{"formula": "rhombohedral YSc3Au4", "sg": "No. 166", "xc": "r2SCAN", "C11 [GPa]": 168, "C12 [GPa]": 80.1, "C13 [GPa]": 82.1, "C33 [GPa]": 111, "C44 [GPa]": 37.5, "C14 [GPa]": -9.7}
{"formula": "orthorhombic FeAsSe", "sg": "No. 31", "xc": "r2SCAN", "g(EF) [per eV per atom]": 0.086}
{"formula": "Ruddlesden-Popper Sr2SnO4", "sg": "No. 139", "xc": "r2SCAN", "Sn 5s orbital occupancy per atom": 0.6, "VBM-referenced center of mass of the occupied Sn 5s partial DOS [eV]": -6.42, "Sn 5p orbital occupancy per atom": 0.9, "VBM-referenced center of mass of the occupied Sn 5p partial DOS [eV]": -3.62, "O 2p orbital occupancy per atom": 5.2, "VBM-referenced center of mass of the occupied O 2p partial DOS [eV]": -1.56}
{"formula": "Ti2Zn3", "sg": "I4/mmm", "xc": "r2SCAN", "width of the hyperbolic frequency range [eV]": 0.00, "average imaginary part of the interband relative permittivity (800–2500 nm)": 27}